First-principles data

Calculations on Sn7S2Se2Te3 [C2/m] (-3% uniaxial strain along [100]) with DFT (PBEsol) yield a maximum distance from Sn to its first-shell neighbors of 3.153 Å and an average Poisson strain of 0.562 %.

With DFT (r2SCAN), we obtain for SnGe5SeTe5 [Cm] (ε_[001] = -3%, uniaxial) a maximum distance from Sn to its first-shell neighbors of 3.380 Å and an average Poisson strain of 1.323 %.

Calculations on ZnSnGePAs [P1] ((001) biaxial strain, ε = +1%) with DFT (r2SCAN) yield a maximum distance from Sn to its first-shell neighbors of 2.696 Å and an out-of-plane strain normal to (001) of -0.485 %.

With HSE06+D3, we obtain for SnO [Cmce] (at 2 GPa) a maximum distance from Sn to its first-shell neighbors of 2.390 Å and a volume change of -6.871 %.

Calculations on Au2CuSn4 [C2/m] (external pressure of 1.5 GPa) with DFT (r2SCAN) yield a maximum distance from Sn to its first-shell neighbors of 3.345 Å and a volume change of -1.931 %.

With r²SCAN+rVV10, we obtain for Pb2SnS3 [Amm2] (-1.5% uniaxial strain along [001]) a maximum distance from Sn to its first-shell neighbors of 2.523 Å and an average Poisson strain of 0.159 %.

Calculations on SnMoSe4 [Cm] (external pressure of 2 GPa) with r²SCAN+rVV10 (remark: doubtful: two programs disagree under rev-vdW-DF2) yield a maximum distance from Sn to its first-shell neighbors of 2.816 Å.

With DFT (r2SCAN), we obtain for Pd2Au8InSn [P-1] ((001) biaxial strain, ε = -2.25%) a maximum distance from Sn to its first-shell neighbors of 3.119 Å and an out-of-plane strain normal to (001) of 3.897 %.

Calculations on Cu2HgSnS2Se2 [P1] (external pressure of 2 GPa) with DFT (r2SCAN) yield a maximum distance from Sn to its first-shell neighbors of 2.570 Å and a volume change of -2.877 %.

Calculations on V4W4Sn [Imm2] (external pressure of 8 GPa) with DFT (r2SCAN) yield a maximum distance from Sn to its first-shell neighbors of 3.249 Å and a volume change of -3.321 %.

Calculations on SnPSe [Pnna] with r²SCAN+rVV10 yield a maximum distance from Sn to its first-shell neighbors of 2.571 Å.

Calculations on SnC6Si [Amm2] with r²SCAN+rVV10 yield a maximum distance from Sn to its first-shell neighbors of 2.214 Å.